| Crystal | Space group | System | Theory | Result |
|---|---|---|---|---|
| β-CoGa | - | -1% strain applied along the [001] axis | LDA | energy relative to the unstrained cell 0.327 meV/atom; uniaxial stress, positive in tension -1.176 GPa |
| InGa2P3 | Cmc2_1, No. 36 | biaxial ε∥ = -2.4%, (100) plane | PET-MAD-S 1.6 (machine-learned potential) | energy relative to the unstrained cell 12.77 meV/atom; mean in-plane stress, positive in tension -3.977 GPa |